Calculated properties

ordered Hf0.5Zr0.5O2 in Pc, S_O defect, polar orthorhombic phase, Hf and Zr in alternate (001) planes, charge -1, spin 1/2, on the O site with 1 Hf and 2 Zr at a mean 2.11 Å, about C1 symmetry, nucleus: Hf with 7 O at 2.03 to 2.27 Å, 3.42 Å from the atom with the most spin / DD-PBE0 on HSE06 geometries / net spin on the atom (in its Voronoi cell): 0.010 electrons
amorphous HfO2 on amorphous InGaZn4O7, Zn atom (bonded to 3 O at 1.86 to 1.91 Å; 2.9 Å from the defect's centre; 5.9 Å into the amorphous InGaZn4O7 from the interface) at an O vacancy (charge +2; 5.5 Å into the amorphous InGaZn4O7 from the interface) in a stack / PBEsol ΔSCF on HSE06 geometries (remark: atoms' shifts narrowly missed their lab check; one small model of the interface; includes a wider rearrangement of the stack) / core-level Zn 2p binding-energy shift (relative to the mean line inside the amorphous InGaZn4O7 without the defect): 1.03 eV / initial-state part of the Zn 2p shift (relative to the mean line inside the amorphous InGaZn4O7 without the defect): 1.16 eV / final-state (screening) part of the Zn 2p shift (relative to the mean line inside the amorphous InGaZn4O7 without the defect): -0.13 eV
one HCl molecule on free-standing monolayer h-BN with a 13-atom hole of the three rings about one B, singly H-terminated at all 9 rim atoms, translocation transition state / HSE06-D3(BJ) on r2SCAN+rVV10 geometries / computed gap between the filled and empty levels at Γ (in a periodic sheet of 92 atoms): 5.46 eV
monoclinic HfO2 in P21/c, Ca_Hf–Va_O pair, charge -1, spin 1/2, on the O site with 3 Hf at a mean 2.08 Å, about C1 symmetry, nucleus: Hf with 7 O at 2.04 to 2.25 Å, 3.38 Å from the atom with the most spin / HSE06 / net spin on the atom (in its Voronoi cell): 0.006 electrons / net d spin on the atom (in its PAW sphere): 0.006 electrons